Simulation summary

rSCAN run on Pt2Ge3 (space group P63/mmc, #194) finished: volume = 17.8 Å³/atom